monoclinic ordered LiCl0.75Br0.25 in C2/m, No. 12, neutral missing Li atom (v(Li)) (next to 1 Br and 5 Cl), +3% biaxial strain in the (001) plane (cubic {311}), 32-atom supercell | PBEsol+D3 (remark: doubtful: the moment doesn't fit the electron count, so bands are partly filled on this k-mesh) | net μ_spin per cell 0.551 μB | largest single-site spin moment (m_max) 0.155 μB
rhombohedral Cl1 N1 Sr2 in R-3m, No. 166, In incorporated on the Sr sublattice (In(Sr)), substituted fraction x = 1/14 | DFT (PBE) | net μ_spin per cell 1 μB | largest single-site spin moment (m_max) 0.209 μB
Sr2TiSnO6 in I4/m, neutral Sr vacancy, 30-atom cell | r2SCAN+D3(BJ) (remark: doubtful) | net μ_spin per cell 2 μB
nitratine (NaNO3) in R-3c, F substituting for O, 8.33% F | r2SCAN meta-GGA | net μ_spin per cell 1 μB | largest single-site spin moment (m_max) 0.327 μB
trigonal Fe1 Li2 P2 S6 in P312, No. 149, Te incorporated on the S sublattice (Te(S)), 16.7% Te doping | DFT (PBEsol) | net μ_spin per cell 4 μB | largest single-site spin moment (m_max) 3.227 μB
cubic BP, Ge incorporated on the P sublattice (Ge(P)), substituted fraction x = 1/27 | DFT (PBEsol) (remark: doubtful: the moment doesn't fit the electron count, so bands are partly filled on this k-mesh) | net μ_spin per cell 0.725 μB | largest single-site spin moment (m_max) 0.059 μB
monoclinic Cr1 Cu1 O2 in C2/m, No. 12, Ti incorporated on the Cr sublattice (Ti(Cr)), substituted fraction x = 1/8 | DFT (PBEsol) | net μ_spin per cell 2.054 μB | largest single-site spin moment (m_max) 2.666 μB
beta-Si3N4, neutral interstitial H (H(i)), 28-atom simulation cell | DFT (PBE) (remark: doubtful) | net μ_spin per cell 0.213 μB | largest single-site spin moment (m_max) 0.005 μB
orthorhombic In1 S1 in Pnnm, No. 58, As incorporated on the S sublattice (As(S)), 12.5% As doping | HSE06 hybrid DFT (remark: doubtful) | net μ_spin per cell 0.500 μB | largest single-site spin moment (m_max) 0.170 μB
tetragonal Al2 S4 Zn1 in I-4, No. 82, Ge incorporated on the Al sublattice (Ge(Al)) (site 1 of 2), 10% Ge doping | DFT (PBEsol) | net μ_spin per cell 0.999 μB | largest single-site spin moment (m_max) 0.186 μB
cubic AlF3, neutral F self-interstitial (F(i)), 32-atom simulation cell | LAK | net μ_spin per cell 1 μB | largest single-site spin moment (m_max) 0.743 μB
rhombohedral ordered Mg0.5Zn0.5SnO3 in R3, No. 146, neutral missing Sn atom (v(Sn)) (site 2 of 2), 40-atom simulation cell | DFT (PBE) | net μ_spin per cell 4.001 μB | largest single-site spin moment (m_max) 0.476 μB